First-principles data

ordered Sc0.4In0.4Al0.2N (space group R-3m), ordered, space group R-3m, 25% unlike pairs | MACE-MPA-0 (machine-learned potential) | formation energy -0.86 eV/atom
Ti2TaC (space group P63/mmc) | PET-OMat-S (machine-learned potential) | formation energy -0.43 eV/atom
TaWFe2Co8 (space group P-4m2) | MACE-MPA-0 (machine-learned potential) | formation energy -0.02 eV/atom
Pd3Al (space group I4/mmm) | PET-MAD-S 1.6 (machine-learned potential) | formation energy -0.63 eV/atom
GeInSbTe4 (space group Cm) | rev-vdW-DF2 | formation energy -0.16 eV/atom
copper aluminate (CuAl2O4) (space group P-42m) | PBEsol | formation energy -2.15 eV/atom; vs measured: CuAl2O4 (Fd-3m): formation enthalpy = -1823 kJ/mol (298 K)
Ca5PdAg4 (space group P4/mmm) | HSE06 | formation energy -0.36 eV/atom
Ti2Te3 (space group R-3) | r2SCAN | formation energy -0.85 eV/atom
Ti6TaAl5 (space group P2/m) | r2SCAN+rVV10 (remark: doubtful: it includes the strain energy of another functional's geometry) | formation energy -0.36 eV/atom
Ti3PtSi4 (space group Pm) | LDA (remark: doubtful: it includes the strain energy of another functional's geometry) | formation energy -0.66 eV/atom
Mo7Ni (space group P2/m) | r2SCAN (remark: doubtful: it includes the strain energy of another functional's geometry) | formation energy 0.10 eV/atom
VAg6In (space group P4/mmm) | r2SCAN (remark: not the ground state) | formation energy 0.11 eV/atom
La2C2As4ClF (space group Pm) | N12 | formation energy -0.60 eV/atom
Sn5S7 (space group P-3m1) | MACE-MPA-0 (machine-learned potential) (remark: doubtful: it includes the strain energy of another functional's geometry) | formation energy -0.33 eV/atom
VFe3 (space group Pm-3m) | r2SCAN (remark: doubtful) | formation energy 0.05 eV/atom
PdPtB (space group Fdd2) | TM (remark: doubtful: it includes the strain energy of another functional's geometry) | formation energy -0.26 eV/atom
Y2AsPO6 (space group R3m) | vdW-DF2 (remark: doubtful: it includes the strain energy of another functional's geometry) | formation energy -2.61 eV/atom
CsHI2 (space group I4/mcm) | HSE06 | formation energy -0.94 eV/atom
ordered Mg0.4Hg0.2Zn0.4Te (space group R3m) | LDA (remark: doubtful: it includes the strain energy of another functional's geometry) | formation energy -0.43 eV/atom
Fe2NiB3 (space group R32) | LDA (remark: doubtful: it includes the strain energy of another functional's geometry) | formation energy -0.18 eV/atom
C8H5ClN2O6 (space group P-1) | r2SCAN+D3(BJ) | formation energy -0.26 eV/atom
hashemite (barium chromate) | WC (remark: doubtful: it includes the strain energy of another functional's geometry) | formation energy -2.43 eV/atom; vs measured: formation enthalpy = -1428 kJ/mol (298 K)
BaCrPO6 (space group P312) | SCAN (remark: doubtful: it includes the strain energy of another functional's geometry) | formation energy -2.44 eV/atom
IrNi3Si2 (space group P-6m2) | LDA (remark: doubtful: it includes the strain energy of another functional's geometry) | formation energy -0.48 eV/atom